DFT results

[LAK ΔSCF on r2SCAN geometries] In-Ga-Zn oxide (amorphous, 3:2:1 metal atomic ratio), nearest metal to an H on metal at interstitial H (charge -1) (remark: not checked against measurements; a learned potential made the glass; without the cell's charged background, about 0.2 eV higher per unit of positive charge; some sites include a lasting rearrangement of the glass; most sites probably have a lower form): lowest Zn 2p binding energy shift among 7 Zn sites with respect to the Zn average in the defect-free film = -0.42 eV, XPS binding-energy shift of Zn 2p from the zinc average in the defect-free film (highest value among 7 sites where the probed atom is Zn) = 0.24 eV
[r2SCAN ΔSCF on HSE06 geometries] a-HfO2 on a-In3GaZn2O8, Zn atom (bonded to 4 O at 1.89 to 1.98 Å; 3.9 Å from the defect's centre; 0.3 Å into the amorphous In3GaZn2O8 from the interface) at interstitial O (charge 0; 0.4 Å into the amorphous In3GaZn2O8 from the interface) in a stack (remark: atoms' shifts narrowly missed their lab check; one small model of the interface): Zn 2p binding energy shift relative to the average inside the defect-free amorphous In3GaZn2O8 = -0.05 eV
[r2SCAN ΔSCF] amorphous In-Ga-Zn oxide (In:Ga:Zn = 2:1:2), Zn atom (neighbours O at 2.03, 2.06, 2.19 and 2.50 Å; H at 1.57 Å; nearest metal Zn at 2.72 Å; 1.57 Å from the defect) at interstitial H (charge -1; as H on metal; nearest metals Zn at 1.6 Å, Ga at 2.9 Å, In at 3.0 Å, Zn at 3.0 Å and In at 3.5 Å) (remark: not checked against measurements; a learned potential made the glass; usually not the lowest form at this charge; without the cell's charged background, about 0.2 eV higher per unit of positive charge): Zn 2p BE shift vs. mean Zn BE of the defect-free film = 0.17 eV
[r2SCAN ΔSCF] amorphous oxide of Ga and Zn in the atomic ratio 1:1, Zn atom (neighbours O at 1.94, 1.95 and 2.13 Å; H at 1.64 Å; nearest metal Ga at 2.99 Å; 1.64 Å from the defect) at interstitial H (charge -1; as H on metal; nearest metals Zn at 1.6 Å, Zn at 1.6 Å, Ga at 2.7 Å, Ga at 3.0 Å and Ga at 3.4 Å) (remark: not checked against measurements; a learned potential made the glass; usually not the lowest form at this charge; includes a lasting rearrangement of the glass; without the cell's charged background, about 0.2 eV higher per unit of positive charge): Zn 2p BE shift vs. mean Zn BE of the defect-free film = 0.24 eV